tetragonal YMn₂C₂ (I4/mmm), alternating spin-up and spin-down (110) planes by DFT (PBEsol) → density of states within about 0.4 eV of the Fermi energy 0.895 states/eV per atom, maximum spin magnetic moment on a single atom 0.000 Bohr magnetons, energy referenced to the solution from a ferromagnetic initial guess 11.57 meV per Mn atom
triclinic Mg₃ZnPb₂S₄Se₂ (P1), (001) in-plane biaxial strain of -1.5% by HSE06 hybrid DFT → unit-cell parameter a 6.357 Å, length of lattice vector b 7.345 Å, unit-cell parameter c 7.663 Å, mass density 4.430 g/cm3, mean NN distance 2.491 Å, min. Mg–1NN distance 2.406 Å
tetragonal ZrS (P4/nmm), under uniaxial strain of +2% in the [100] direction, other dimensions fixed by HSE12s → density of states within about 0.2 eV of the Fermi energy 0.522 states/eV per atom, avg. Fermi velocity v_F 5.521 10⁵ m/s
trigonal VMo₃S₇Se (P3m1), at the lattice parameters of VSn₃S₇Se by DFT (PBEsol) (remark: doubtful: the run may have ended in a false, metastable or unconverged electronic or spin state) → magnetization M 0.00 μB/atom
Ba2IrPtSe6 (Fm-3m) by PET-MAD-S 1.6 (machine-learned potential) → cell volume per atom 26.0 Å3/atom
orthorhombic MnCoNi₁₄ (Amm2), [010] axis strained uniaxially by -3.6% by r2SCAN meta-GGA → cell volume per atom 10.5 Å3/atom
hexagonal BaNi₄O₇ (P6₃/m) by r2SCAN+rVV10 → magnetization M 0.33 μB/atom
tetragonal RbGaHf₂O₆ (P4/mmm), (110) in-plane biaxial strain of +4.5% by DFT (PBEsol) → computed lowest direct band-gap energy E_dir 1.677 eV
rhombohedral LiFeF₆ (R3̄) by vdW-DF-cx → maximum spin magnetic moment on a single atom 2.298 Bohr magnetons
In5Ga3Te4Se4 (P3m1) by HSE06+D3 → computed lowest direct band-gap energy E_dir 0.714 eV
WCo3Si5 (I-4m2), +1.6% biaxial strain in the (001) plane by r2SCAN+rVV10 → density of states within about 0.2 eV of the Fermi energy 0.263 states/eV per atom, energy relative to the unstrained structure 6.438 meV per atom, average in-plane stress (tensile positive) 5.058 GPa
monoclinic OsS₂Br₁₂ (C2/m) by HISS → maximum spin magnetic moment on a single atom 1.494 Bohr magnetons